{"compound": "Ni2Ti4P3", "space_group": "Amm2", "method": "r2SCAN meta-GGA", "number of 3d electrons per titanium atom in filled states": 3.1, "occupied Ti 3d band centre relative to EF [eV]": -2.20, "number of 3d electrons per nickel atom in filled states": 8.9, "occupied Ni 3d band centre relative to EF [eV]": -2.58, "number of 3p electrons per phosphorus atom in filled states": 3.9, "occupied P 3p band centre relative to EF [eV]": -4.91}
{"compound": "Al3Pd2Gd", "space_group": "P6/mmm", "method": "r2SCAN meta-GGA", "number of 5d electrons per gadolinium atom in filled states": 2.1, "occupied Gd 5d band centre relative to EF [eV]": -2.22, "number of 4f electrons per gadolinium atom in filled states": 7.0, "occupied Gd 4f band centre relative to EF [eV]": -5.26, "number of 4d electrons per palladium atom in filled states": 9.3, "occupied Pd 4d band centre relative to EF [eV]": -3.72}
{"compound": "UPa3K4Se8", "space_group": "R-3m", "method": "r2SCAN+rVV10", "number of 3p electrons per potassium atom in filled states": 6.0, "occupied K 3p band centre relative to EF [eV]": -15.27, "number of 6d electrons per protactinium atom in filled states": 2.5, "number of 5f electrons per protactinium atom in filled states": 1.8, "occupied Pa 5f band centre relative to EF [eV]": -0.91, "number of 6d electrons per uranium atom in filled states": 2.2}
{"compound": "PdNTe", "space_group": "P21/c", "method": "r2SCAN+rVV10", "number of 4d electrons per palladium atom in filled states": 9.2, "occupied Pd 4d band centre relative to EF [eV]": -3.46, "number of 2p electrons per nitrogen atom in filled states": 3.0, "occupied N 2p band centre relative to EF [eV]": -7.71, "number of 5s electrons per tellurium atom in filled states": 1.8, "occupied Te 5s band centre relative to EF [eV]": -11.99}